formula & case & functional & distance from S to O (the nearest O among the neighbors of S and of its starting site) [Å] & stretching force constant between S and O (the nearest O among the neighbors of S and of its starting site) [eV/Å²] & distance from S to Ga (the nearest Ga among the neighbors of S and of its starting site) [Å] & stretching force constant between S and Ga (the nearest Ga among the neighbors of S and of its starting site) [eV/Å²] & distance from S to Ga (the 2nd nearest Ga among the neighbors of S and of its starting site) [Å] & stretching force constant between S and Ga (the 2nd nearest Ga among the neighbors of S and of its starting site) [eV/Å²] \\
\hline
β-gallium sesquioxide & S_O, threefold-coordinated O site with two octahedral Ga neighbors, charge state +2, S relaxed off-site & DFT (PBEsol) & 1.68 & 17.5 & 2.25 & 8.8 & 2.35 & 5.8 \\